First-principles data

r²SCAN+rVV10 gives C₄H₄CdN₁₀ (space group Pbcn) a root-mean-square displacement of Cd along one axis at 298 K of 0.107 Å, a root-mean-square displacement of C along one axis at 298 K of 0.107 Å, a root-mean-square displacement of N along one axis at 298 K of 0.117 Å and a root-mean-square displacement of H along one axis at 298 K of 0.183 Å.
r2SCAN predicts that SrMo6S8 (space group R-3) has a root-mean-square displacement of Sr along one axis at 298 K of 0.136 Å, a root-mean-square displacement of Mo along one axis at 298 K of 0.083 Å and a root-mean-square displacement of S along one axis at 298 K of 0.101 Å.
r²SCAN+U gives PbFeP₂O₇ (space group P2₁/c) a root-mean-square displacement of Pb along one axis at 298 K of 0.105 Å, a root-mean-square displacement of Fe along one axis at 298 K of 0.089 Å, a root-mean-square displacement of P along one axis at 298 K of 0.077 Å and a root-mean-square displacement of O along one axis at 298 K of 0.104 Å.
r2SCAN predicts that Mn₃Ge (space group Pmmn) has a root-mean-square displacement of Mn along one axis at 298 K of 0.082 Å and a root-mean-square displacement of Ge along one axis at 298 K of 0.076 Å.
r²SCAN+U predicts that Mg₂NiO₃ (space group P-3m1) has a root-mean-square displacement of Mg along one axis at 298 K of 0.063 Å, a root-mean-square displacement of Ni along one axis at 298 K of 0.058 Å and a root-mean-square displacement of O along one axis at 298 K of 0.064 Å.
r2SCAN gives VAl₁₀ (space group Fd-3m) a root-mean-square displacement of V along one axis at 298 K of 0.058 Å and a root-mean-square displacement of Al along one axis at 298 K of 0.092 Å.
r2SCAN predicts that CrV₄S₈ (space group P6₃/mmc) has a root-mean-square displacement of Cr along one axis at 298 K of 0.069 Å, a root-mean-square displacement of V along one axis at 298 K of 0.066 Å and a root-mean-square displacement of S along one axis at 298 K of 0.072 Å.
r2SCAN gives BaCaTi₂O₆ (space group Amm2) a root-mean-square displacement of Ba along one axis at 298 K of 0.073 Å, a root-mean-square displacement of Ca along one axis at 298 K of 0.092 Å, a root-mean-square displacement of Ti along one axis at 298 K of 0.065 Å and a root-mean-square displacement of O along one axis at 298 K of 0.087 Å.
r²SCAN+rVV10 gives Zr₂Se₃S₃ (space group Pm) a root-mean-square displacement of Zr along one axis at 298 K of 0.083 Å, a root-mean-square displacement of Se along one axis at 298 K of 0.091 Å and a root-mean-square displacement of S along one axis at 298 K of 0.106 Å.
r²SCAN+rVV10 gives Th3P4-type La₃Se₄ a root-mean-square displacement of La along one axis at 298 K of 0.097 Å and a root-mean-square displacement of Se along one axis at 298 K of 0.094 Å.
r²SCAN+U predicts that LiFeO₂ (space group Pna2₁) has a root-mean-square displacement of Li along one axis at 298 K of 0.107 Å, a root-mean-square displacement of Fe along one axis at 298 K of 0.078 Å and a root-mean-square displacement of O along one axis at 298 K of 0.088 Å.
r²SCAN+rVV10 gives KNH₂ (space group P2₁/m) a root-mean-square displacement of K along one axis at 298 K of 0.154 Å, a root-mean-square displacement of N along one axis at 298 K of 0.158 Å and a root-mean-square displacement of H along one axis at 298 K of 0.225 Å.
r²SCAN+U gives RbUO3 (space group Pm-3m) a root-mean-square displacement of Rb along one axis at 298 K of 0.095 Å, a root-mean-square displacement of U along one axis at 298 K of 0.051 Å and a root-mean-square displacement of O along one axis at 298 K of 0.096 Å.
r2SCAN gives SrRuO₄ (space group I4₁/a) a root-mean-square displacement of Sr along one axis at 298 K of 0.097 Å, a root-mean-square displacement of Ru along one axis at 298 K of 0.097 Å and a root-mean-square displacement of O along one axis at 298 K of 0.122 Å.
r2SCAN gives Ba₂ZrTiN₄ (space group P4mm) a root-mean-square displacement of Ba along one axis at 298 K of 0.091 Å, a root-mean-square displacement of Zr along one axis at 298 K of 0.062 Å, a root-mean-square displacement of Ti along one axis at 298 K of 0.065 Å and a root-mean-square displacement of N along one axis at 298 K of 0.089 Å.
r2SCAN predicts that CoU₂S₅ (space group C2/c) has a root-mean-square displacement of Co along one axis at 298 K of 0.112 Å, a root-mean-square displacement of U along one axis at 298 K of 0.086 Å and a root-mean-square displacement of S along one axis at 298 K of 0.093 Å.
r²SCAN+rVV10 gives K₂VAs₂ (space group Ibam) a root-mean-square displacement of K along one axis at 298 K of 0.154 Å, a root-mean-square displacement of V along one axis at 298 K of 0.109 Å and a root-mean-square displacement of As along one axis at 298 K of 0.133 Å.
r2SCAN gives CsAlF₄ (space group P-62m) a root-mean-square displacement of Cs along one axis at 298 K of 0.140 Å, a root-mean-square displacement of Al along one axis at 298 K of 0.082 Å and a root-mean-square displacement of F along one axis at 298 K of 0.118 Å.
r2SCAN gives LaY₃O₆ (space group C2) a root-mean-square displacement of La along one axis at 298 K of 0.067 Å, a root-mean-square displacement of Y along one axis at 298 K of 0.066 Å and a root-mean-square displacement of O along one axis at 298 K of 0.079 Å.
r2SCAN predicts that KLiSO₄ (space group P31c) has a root-mean-square displacement of K along one axis at 298 K of 0.139 Å, a root-mean-square displacement of Li along one axis at 298 K of 0.128 Å, a root-mean-square displacement of S along one axis at 298 K of 0.103 Å and a root-mean-square displacement of O along one axis at 298 K of 0.164 Å.
r2SCAN gives Mg₃B₇O₁₃F boracite a root-mean-square displacement of Mg along one axis at 298 K of 0.073 Å, a root-mean-square displacement of B along one axis at 298 K of 0.061 Å, a root-mean-square displacement of O along one axis at 298 K of 0.065 Å and a root-mean-square displacement of F along one axis at 298 K of 0.091 Å.
r²SCAN+rVV10 gives wurtzite AlSb (space group P6₃mc) a root-mean-square displacement of Al along one axis at 298 K of 0.105 Å and a root-mean-square displacement of Sb along one axis at 298 K of 0.098 Å.
r²SCAN+rVV10 predicts that CH₃KN₂O (space group Pbca) has a root-mean-square displacement of K along one axis at 298 K of 0.148 Å, a root-mean-square displacement of C along one axis at 298 K of 0.123 Å, a root-mean-square displacement of O along one axis at 298 K of 0.144 Å, a root-mean-square displacement of N along one axis at 298 K of 0.146 Å and a root-mean-square displacement of H along one axis at 298 K of 0.188 Å.
r²SCAN+U gives hexagonal elpasolite Cs₂NaCrF₆ a root-mean-square displacement of Cs along one axis at 298 K of 0.124 Å, a root-mean-square displacement of Na along one axis at 298 K of 0.113 Å, a root-mean-square displacement of Cr along one axis at 298 K of 0.092 Å and a root-mean-square displacement of F along one axis at 298 K of 0.128 Å.